crystal	system	theory	remark	result
amorphous oxide with a metal composition of In:Ga:Zn = 5:1:6	random atom, defects: none	r²SCAN ΔSCF	not checked against measurements; a learned potential made the glass	core-level Ga 2p binding-energy shift (relative to its element's mean in the defect-free film, mean over 14 sites) -0.02 eV; core-level Ga 2p binding-energy shift (relative to its element's mean in the defect-free film, lowest of 14 sites) -0.35 eV; core-level Ga 2p binding-energy shift (relative to its element's mean in the defect-free film, highest of 14 sites) 0.41 eV; scatter (1σ) of the core-level Ga 2p binding-energy shift (over 14 sites) 0.20 eV; core-level Ga 2p binding-energy shift (relative to its element's mean in the defect-free film, mean over the 9 sites where it's bonded to 4 O) 0.01 eV; core-level Ga 2p binding-energy shift (relative to its element's mean in the defect-free film, mean over the 5 sites where it's bonded to 5 O) -0.09 eV
a-HfO₂ on a-InGaZn₄O₇	Ga atom (bonded to 3 O at 1.82 to 1.96 Å and 1 Zn at 2.40 Å; 2.0 Å from the defect's centre; 2.6 Å into the amorphous InGaZn4O7 from the interface) at an O vacancy (charge 0; 2.0 Å into the amorphous InGaZn4O7 from the interface) in a stack	HSE06 ΔSCF	atoms' shifts narrowly missed their lab check; one small model of the interface; includes a wider rearrangement of the stack; atoms move off their sites	core-level Ga 2p binding-energy shift (relative to the same atom without the defect) -0.52 eV